First-principles data

Task: estimate the DD-PBE0 on HSE06 geometries result for Al on Hf's site next to Si on Hf's site in HfO2 [Pca21] (charge 0, spin 1/2, about C1 symmetry, nucleus: O with 1 Al at 1.89 Å and 2 Hf at 2.07 to 2.20 Å, 2.38 Å from the atom with the most spin) (remark: a lower, rearranged state exists; the electron may be partly the host's own).
Answer: isotropic ¹⁷O hyperfine coupling a -31.3 MHz, axial ¹⁷O hyperfine coupling b (A∥ = a + 2b) -29.0 MHz, quadrupole coupling eQVzz/h of ¹⁷O -1.30 MHz and net spin on the atom (in its Voronoi cell) 0.172 electrons

Task: estimate the PBEsol on HSE06 geometries result for iridium substituting for titanium in rutile titanium dioxide [P4<sub>2</sub>/mnm] (charge +3, spin 1, about D2h symmetry, nucleus: O with 3 Ti at 1.94 to 2.00 Å, 4.56 Å from the atom with the most spin, mean of 8 alike) (remark: the ground state is unsure).
Answer: isotropic ¹⁷O hyperfine coupling a -0.18 MHz, axial ¹⁷O hyperfine coupling b (A∥ = a + 2b) -0.44 MHz and net spin on the atom (in its Voronoi cell) 0.005 electrons

Q: What does r2SCAN on HSE06 geometries give for La on Zr's site next to N on O's site in monoclinic ZrO2 [P21/c] (charge -1, spin 1/2, on the O site with 4 Zr at a mean 2.21 Å, about C1 symmetry, nucleus: O with 3 Zr at 2.05 to 2.17 Å, 2.85 Å from the atom with the most spin) (remark: this charge is never the stable one; in a test radical the isotropic part was over 25% off the all-electron value)?
A: The isotropic ¹⁷O hyperfine coupling a is -8.32 MHz and the axial ¹⁷O hyperfine coupling b (A∥ = a + 2b) is -5.29 MHz.

Task: estimate the r2SCAN on HSE06 geometries result for a platinum interstitial defect in α-alumina [R-3c] (charge +1, spin 1/2, about C1 symmetry, nucleus: O with 3 Al at 1.86 to 1.94 Å and 1 Pt at 2.02 Å, 2.02 Å from the atom with the most spin) (remark: in a test radical the isotropic part was over 25% off the all-electron value).
Answer: isotropic ¹⁷O hyperfine coupling a -46.0 MHz and axial ¹⁷O hyperfine coupling b (A∥ = a + 2b) -17.4 MHz

Q: What does HSE06 give for aluminum substituting for zirconium neighboring nitrogen substituting for oxygen in HfZrO<sub>4</sub> (HZO) [Pc] (polar orthorhombic phase, Hf and Zr in alternate (001) planes, charge -1, spin 1/2, on the O site with 1 Hf and 2 Zr at a mean 2.11 Å, about C1 symmetry, nucleus: O with 1 Al at 2.01 Å, 1 Zr at 2.01 Å and 1 Hf at 2.12 Å, 2.64 Å from the atom with the most spin)?
A: The isotropic ¹⁷O hyperfine coupling a is -7.44 MHz, the axial ¹⁷O hyperfine coupling b (A∥ = a + 2b) is -3.95 MHz, the quadrupole coupling eQVzz/h of ¹⁷O is -1.61 MHz, the field-gradient asymmetry η is 0.88, the net spin on the atom (in its Voronoi cell) is 0.021 electrons and the net s spin on the atom (in its PAW sphere) is 0.001 electrons.

Task: estimate the HSE06 result for gallium substituting for magnesium neighboring a magnesium-site vacancy in periclase (magnesium oxide) (charge 0, spin 1/2, about Cs symmetry, nucleus: O with 6 Mg at 2.08 to 2.14 Å, 2.93 Å from the atom with the most spin) (remark: HSE06, which gave the structure, may spread the hole too far).
Answer: isotropic ¹⁷O hyperfine coupling a -2.66 MHz, axial ¹⁷O hyperfine coupling b (A∥ = a + 2b) -5.67 MHz, quadrupole coupling eQVzz/h of ¹⁷O -0.82 MHz, field-gradient asymmetry η 0.54, net spin on the atom (in its Voronoi cell) 0.031 electrons and net s spin on the atom (in its PAW sphere) 0.001 electrons

Q: What does DD-PBE0 on HSE06 geometries give for phosphorus substituting for silicon neighboring phosphorus substituting for silicon in tetragonal ZrSiO<sub>4</sub> (zirconium silicate) [I4<sub>1</sub>/amd] (charge +1, spin 1/2, about Cs symmetry, nucleus: O with 1 Si at 1.61 Å and 2 Zr at 2.19 to 2.21 Å, 2.21 Å from the atom with the most spin, mean of 2 alike) (remark: this charge is never the stable one)?
A: The isotropic ¹⁷O hyperfine coupling a is 5.59 MHz, the axial ¹⁷O hyperfine coupling b (A∥ = a + 2b) is -2.14 MHz and the net spin on the atom (in its Voronoi cell) is 0.043 electrons.

Task: estimate the DD-PBE0 on HSE06 geometries result for silicon on the hafnium site neighboring a hydrogen interstitial defect in zircon-type hafnium silicate (charge +2, spin 1/2, about C1 symmetry, nucleus: O with 1 Si at 1.64 Å and 2 Hf at 2.16 to 2.23 Å, 2.5 Å from the atom with the most spin).
Answer: isotropic ¹⁷O hyperfine coupling a -21.1 MHz, axial ¹⁷O hyperfine coupling b (A∥ = a + 2b) -20.2 MHz, quadrupole coupling eQVzz/h of ¹⁷O 2.15 MHz and net spin on the atom (in its Voronoi cell) 0.115 electrons

Q: What does r2SCAN on HSE06 geometries give for lithium substituting for zinc neighboring sodium substituting for zinc in B4 zinc oxide (charge -1, spin 1/2, about C1 symmetry, nucleus: O with 1 Li at 1.93 Å and 3 Zn at 1.93 to 1.95 Å, 2.92 Å from the atom with the most spin) (remark: in a test radical the isotropic part was over 25% off the all-electron value)?
A: The isotropic ¹⁷O hyperfine coupling a is -11.9 MHz and the axial ¹⁷O hyperfine coupling b (A∥ = a + 2b) is -12.6 MHz.

Task: estimate the PBEsol on HSE06 geometries result for lithium substituting for gallium neighboring lithium substituting for gallium in β-gallium oxide [C2/m] (charge -1, spin 1/2, on the Ga site with 4 O at a mean 1.84 Å and the Ga site with 4 O at a mean 1.84 Å, about C2 symmetry, nucleus: O with 2 Ga at 1.84 to 1.94 Å and 1 Li at 1.91 Å, with the most spin, mean of 2 alike).
Answer: isotropic ¹⁷O hyperfine coupling a -62.9 MHz, axial ¹⁷O hyperfine coupling b (A∥ = a + 2b) -71.0 MHz, quadrupole coupling eQVzz/h of ¹⁷O 5.63 MHz and net spin on the atom (in its Voronoi cell) 0.454 electrons

Q: What does r2SCAN on HSE06 geometries give for gallium substituting for silicon neighboring sulfur substituting for oxygen in low quartz (silica) (charge +2, spin 1/2, about C1 symmetry, nucleus: O with 2 Si at 1.62 Å, 2.86 Å from the atom with the most spin) (remark: in a test radical the isotropic part was over 25% off the all-electron value)?
A: The isotropic ¹⁷O hyperfine coupling a is -16.3 MHz and the axial ¹⁷O hyperfine coupling b (A∥ = a + 2b) is -5.05 MHz.

Q: What does PBEsol on HSE06 geometries give for Fe on La's site in hexagonal La2O3 [P-3m1] (charge +1, spin 3, about Cs symmetry, nucleus: O with 5 La at 2.68 to 2.80 Å and 4 O at 2.97 to 3.02 Å, 3.31 Å from the atom with the most spin) (remark: not a gapped ground state in this method)?
A: The isotropic ¹⁷O hyperfine coupling a is -3.58 MHz, the axial ¹⁷O hyperfine coupling b (A∥ = a + 2b) is -13.9 MHz, the quadrupole coupling eQVzz/h of ¹⁷O is -9.62 MHz and the net spin on the atom (in its Voronoi cell) is 0.589 electrons.